r2SCAN + spin-orbit coupling predicts that holes in cubic BaBiO3 in Fm-3m (remark: The undoped crystal's own electrons and holes change the coefficient by 10 μV/K or more up to 10²⁰ per cm³ at 300 K, up to 10²¹ at 600 K and up to 10²¹ at 900 K, and the second set's often at heavier doping and lower temperature too. Those values, of which some even have their sign reversed, hang on the overlap, and on giving electrons and holes the same relaxation time. r2SCAN can close a real gap. HSE06 gives these bands a gap of 0.26 eV) has a maximum S²σ/τ at 600 K for abs(S) ≥ 100 μV/K of 42 ×10¹⁰ W/(m K² s).